## CaMg₂Sb₂ (space group P-3m1), -1.5% biaxial strain in the (0001) plane
mBJ results
computed direct band gap: 2.291 eV